First-principles data

PBEsol+SOC run on TaTi3C2N2 in P-6m2, no. 187 finished: density of states within about 0.2 eV of the Fermi level = 0.391 states/eV per atom
vdW-DF3-opt1 run on Ba2AuSb in P4/mmm, no. 123 finished: density of states within about 0.2 eV of the Fermi level = 0.342 states/eV per atom, mean Fermi velocity = 4.965 10⁵ m/s, energy relative to the Fm-3m structure = 87.78 meV/atom
PBEsol run on Ti2NbSi2 in P4/mbm, no. 127, uniaxially strained by +3% along [110], zero transverse strain finished: density of states within about 0.2 eV of the Fermi level = 0.478 states/eV per atom, energy relative to the unstrained cell = 13.65 meV/atom, uniaxial stress, positive in tension = 9.249 GPa
r2SCAN run on CoCuAl2 in Fm-3m, on the lattice of IrCuAl2 finished: density of states within about 0.2 eV of the Fermi level = 0.565 states/eV per atom, mean Fermi velocity = 4.282 10⁵ m/s, spin polarisation near the Fermi level = -59.67 %, largest spin moment on one atom = 0.994 μB, Drude plasma energy (mean over directions) = 5.988 eV, resistivity times mean free path, ρλ (mean over directions) = 9.986 10⁻¹⁶ Ω m²
rev-vdW-DF2 run on TiMoAl in P63/mmc, no. 194 finished: density of states within about 0.2 eV of the Fermi level = 0.579 states/eV per atom
TM run on MgYScPt2 in I-4m2 finished: density of states within about 0.2 eV of the Fermi level = 0.707 states/eV per atom
HSE06 run on MgHf3P4 in Pm-3m, no. 221 finished: density of states within about 0.2 eV of the Fermi level = 0.236 states/eV per atom
HISS run on Ti2Bi in I4/mmm, no. 139, (100) biaxial strain, ε = +1% (remark: doubtful: the cells may be in different spin or electronic states, so their differences needn't come from the stated change) finished: density of states within about 0.2 eV of the Fermi level = 0.508 states/eV per atom, energy relative to the unstrained cell = 0.009 meV/atom
r2SCAN run on HfNiBi in F-43m, no. 216, (110) biaxial strain, ε = -3% finished: density of states within about 0.2 eV of the Fermi level = 0.534 states/eV per atom, mean Fermi velocity = 5.038 10⁵ m/s, energy relative to the unstrained cell = 19.07 meV/atom, mean in-plane stress, positive in tension = -5.487 GPa
BEEF-vdW run on TaTiN2 in Cmc21 finished: density of states within about 0.2 eV of the Fermi level = 0.655 states/eV per atom
MGGAC run on Nb2V2C3 in R3m, no. 160 finished: density of states within about 0.2 eV of the Fermi level = 0.524 states/eV per atom
r2SCAN run on Tl4As3Bi in P-43m, no. 215 finished: density of states within about 0.2 eV of the Fermi level = 0.103 states/eV per atom